With r²SCAN+U, we obtain for ferroferric oxide (Fe3O4) (P41, tetragonal) (gap: own, wavelength: 700, thickness: 300) a calculated absorption onset offset E_onset − E_g of 0.10 eV, a calculated Kane parameter E_p for the transition across the lowest direct bandgap of 0.00 eV, a real part of the complex refractive index at 700 nm of 2.20 and a refractive-index anisotropy at 700 nm of 0.141. Measurements on Fe3O4 (Fd-3m) find a refractive index of 2.41 (at 590 nm, interference layer reflectometry).

Calculations on titanium tin oxide (Ti6Sn7O26) (C2/c, monoclinic) (gap: HSE06, wavelength: 589, thickness: 500) with an independent-particle absorption spectrum (r²SCAN, shifted to HSE06's gap) yield a calculated absorption onset offset E_onset − E_g of 0.16 eV, a real part of the complex refractive index at 589 nm of 2.20 and a refractive-index anisotropy at 589 nm of 0.047.

With an independent-particle absorption spectrum (r²SCAN, shifted to HSE06's gap), we obtain for silver uranium sulfide (AgUS3) (R-3, rhombohedral) a calculated absorption onset offset E_onset − E_g of 0.09 eV, a refractive-index anisotropy at 589 nm of 0.133 and a real part of the complex refractive index at 589 nm of 3.57.

With an independent-particle absorption spectrum (r²SCAN, shifted to HSE06's gap), we obtain for perovskite cadmium titanate (Pnma, orthorhombic) (gap: HSE06, wavelength: 589, thickness: 500) a calculated absorption onset offset E_onset − E_g of 0.21 eV, a real part of the complex refractive index at 589 nm of 2.47 and a refractive-index anisotropy at 589 nm of 0.022.

With r²SCAN+U, we obtain for calcium iron osmium oxide (Ca2FeOsO6) (P21, monoclinic) (gap: own, wavelength: 589, thickness: 50) a calculated absorption onset offset E_onset − E_g of 0.09 eV, a calculated Kane parameter E_p for the transition across the lowest direct bandgap of 0.02 eV, a real part of the complex refractive index at 589 nm of 2.15 and a refractive-index anisotropy at 589 nm of 0.263.

With an independent-particle absorption spectrum (r²SCAN+U, shifted to HSE06's gap), we obtain for nickel titanium oxide (Ni5Ti3O12) (R3, rhombohedral) (gap: HSE06, wavelength: 589, thickness: 200) a calculated absorption onset offset E_onset − E_g of 0.03 eV, a real part of the complex refractive index at 589 nm of 3.13 and a refractive-index anisotropy at 589 nm of 0.022.

Calculations on CuSbTeS (Pnma, orthorhombic) with an independent-particle absorption spectrum (r²SCAN, shifted to HSE06's gap) yield a calculated absorption onset offset E_onset − E_g of 0.08 eV, a refractive-index anisotropy at 589 nm of 1.314 and a real part of the complex refractive index at 589 nm of 5.29.

Calculations on titanium vanadium oxide (TiVO3) (R-3, rhombohedral) (gap: own, wavelength: 589, thickness: 500) with r²SCAN+U yield a calculated absorption onset offset E_onset − E_g of 0.20 eV, a real part of the complex refractive index at 589 nm of 1.84 and a refractive-index anisotropy at 589 nm of 1.286.

Calculations on potassium selenide (KSe2) (Cmc21, orthorhombic) with an independent-particle absorption spectrum (r²SCAN+rVV10, shifted to HSE06's gap) yield a calculated absorption onset offset E_onset − E_g of 0.17 eV.

Calculations on silver tantalum niobium oxide (Ag2TaNbO6) (R3, rhombohedral) with an independent-particle absorption spectrum (r²SCAN, shifted to HSE06's gap) yield a calculated absorption onset offset E_onset − E_g of 0.08 eV, a refractive-index anisotropy at 589 nm of 0.066 and a real part of the complex refractive index at 589 nm of 2.39.

With an independent-particle absorption spectrum (r²SCAN, shifted to HSE06's gap), we obtain for MgZnAl2Sb2Te2 (P21, monoclinic) (gap: HSE06, wavelength: 633, thickness: 500) a calculated absorption onset offset E_onset − E_g of 0.12 eV, a real part of the complex refractive index at 633 nm of 3.14 and a refractive-index anisotropy at 633 nm of 0.029.

Calculations on Sr2ZrTi(BO3)4 (P-1) (gap: HSE06, wavelength: 589, thickness: 500) with an independent-particle absorption spectrum (r²SCAN, shifted to HSE06's gap) yield a calculated absorption onset offset E_onset − E_g of 0.06 eV, a real part of the complex refractive index at 589 nm of 1.84 and a refractive-index anisotropy at 589 nm of 0.100.